We ran DFT (r2SCAN) on Ge2ON2 (110) (Cmc21, #36) (GeN-terminated, with O beneath) and found that its energy of occupied surface states above the valence band maximum is 0.48 eV, its energy of the lowest unoccupied surface state below the CBM is 0.20 eV and its tensile surface stress τ averaged over in-plane directions is -1.0 N/m. When the (110) surface of NiSiO3 (C2/c) (ending in O over Ni and O) is calculated with r2SCAN+U, the energy of occupied surface states above the valence band maximum is 0.35 eV, the energy of the lowest unoccupied surface state below the CBM is 0.16 eV and the tensile surface stress τ averaged over in-plane directions is 1.4 N/m.